Simulation summary

compound, system, functional, remark, result
(1̄11)-oriented monoclinic HfO₂ after surface hydroxylation (2.3 × 10¹⁴ terminal and 2.3 × 10¹⁴ bridging OH groups/cm²), "N atom (in C8H20HfN2; bonded to 2 C and Hf) of the adsorbed product of the step O-H* + O-Hf(NEt2)3* → (O)2Hf(NEt2)2* + HNEt2 (earlier: Hf(NEt2)4 binds at O-H and loses NEt2 as HNEt2), adsorbate coverage of 0.76 per nm²", r²SCAN ΔSCF on r²SCAN+rVV10 geometries, not checked against measurements; the product may have lower forms, nitrogen 1s core-electron binding-energy shift relative to N bonded to 2 C and Hf in gaseous Hf(NEt2)4 -0.17 eV; initial-state part of the N 1s shift (relative to N bonded to 2 C and Hf in gaseous Hf(NEt2)4) 0.64 eV
GaN, "(Hᵢ + Sc_Ga) complex, charge -1, atom: N with 3 Ga at 1.90 to 1.95 Å and 1 Sc at 2.08 Å, 2.1 Å from the defect", HSE06 ΔSCF on r²SCAN geometries, such values missed their lab check, N 1s BE shift vs. pristine crystal -1.11 eV
bare AlN(10-10), "N atom (in C9H17HfN2; bonded to 2 C and Hf, and to Al of the surface; one of 2 alike) of reacted HfCp(NMe2)3 (split into C9H17HfN2 (on Al and N) and C2H6N (on Al)), coverage 0.59 per nm²", PBEsol ΔSCF on r²SCAN+rVV10 geometries, not checked against measurements; other products may be lower, "core-level shift of N 1s, referenced to N bonded to 2 C and Hf in isolated HfCp(NMe2)3, mean of 3 such atoms 0.81 eV"
bare (0001)-oriented β-Si₃N₄ surface, "N atom (bonded to N and O) of intact adsorbed N2O, adsorbate coverage of 0.67 per nm²", HSE06 ΔSCF on r²SCAN+rVV10 geometries, "not checked against measurements; the surface is metastable, as it has a lower form; less sure, as electrons probably drifted into a level that the hole pulls down", core-level N 1s binding-energy shift (relative to N bonded to N and O in gaseous N2O) -5.92 eV
hydroxylated (1̄11) face of monoclinic-phase ZrO₂ bearing 4.5 bridging OH groups per square nanometer, "N atom (bonded to C and N, and to Zr of the surface) of intact adsorbed 1,2,4-triazole, adsorbate coverage of 0.75 per nm²", HSE06 ΔSCF on r²SCAN+rVV10 geometries, not checked against measurements, core-level N 1s binding-energy shift (relative to N bonded to C and N in gaseous triazole) -0.69 eV
OH-terminated α-cristobalite SiO₂(101) bearing 4.9 single Si–OH groups per square nanometer, "N atom (in C10H26HfN3; bonded to H, C and Hf; accepting an H bond from O) of the adsorbed product of the step O-Hf(NEt2)3* → O-Hf(NHEt)(NEt2)2* + CH2=CH2 (earlier: Hf(NEt2)4 binds at O-H and loses NEt2 as HNEt2), adsorbate coverage of 0.61 per nm²", HSE06 ΔSCF on r²SCAN+rVV10 geometries, not checked against measurements; the product may have lower forms, nitrogen 1s core-electron binding-energy shift relative to N bonded to 2 C and Hf in gaseous Hf(NEt2)4 0.52 eV